Computed values

According to SevenNet-l3i5 (machine-learned potential), Li2ZnGeS2Se2 (Fmm2) has a lowest optical phonon at the zone centre (negative if imaginary) of 72.22 cm⁻¹.
According to LDA, SSeSn (P63mc) ((0001) plane strained biaxially by +2%) has a lowest optical phonon at the zone centre (negative if imaginary) of 27.71 cm⁻¹.
At the SevenNet-l3i5+D3(BJ) (machine-learned potential) level, C24F16N2 (P21/c) shows a lowest optical phonon at the zone centre (negative if imaginary) of 17.47 cm⁻¹.
At the Stillinger-Weber (force field) level, HgS7Zn6 (R3m) shows a lowest optical phonon at the zone centre (negative if imaginary) of 28.83 cm⁻¹.
At the r²SCAN+D3(BJ) level, BrClFH3Pb (Pnma) shows a lowest optical phonon at the zone centre (negative if imaginary) of 13.93 cm⁻¹.
According to r2SCAN, La3NbO7 (Cmcm) has a lowest optical phonon at the zone centre (negative if imaginary) of -51.28 cm⁻¹, a mean electronic relative permittivity of 4.678 and a long-wavelength refractive index (mean over directions) of 2.163.
At the LDA level, Co2PtNi (Pmmm) shows a lowest optical phonon at the zone centre (negative if imaginary) of 126.3 cm⁻¹.
According to PET-OMat-S (machine-learned potential), Ir7RhNi2 (P3m1) has a lowest optical phonon at the zone centre (negative if imaginary) of 28.62 cm⁻¹.
According to PET-OMat-S (machine-learned potential), C15 Al2U (uniaxial strain ε = +2.4% along [001]) has a lowest optical phonon at the zone centre (negative if imaginary) of 45.03 cm⁻¹.
At the LDA level, Cs2NaAgF6 (Fm-3m) shows a lowest optical phonon at the zone centre (negative if imaginary) of 79.34 cm⁻¹.
According to rev-vdW-DF2, beta-InSe has a lowest optical phonon at the zone centre (negative if imaginary) of 10.81 cm⁻¹.
According to r2SCAN, PoZr (P63/mmc) (uniaxial strain ε = +1.5% along [1-100]) has a lowest optical phonon at the zone centre (negative if imaginary) of 92.02 cm⁻¹.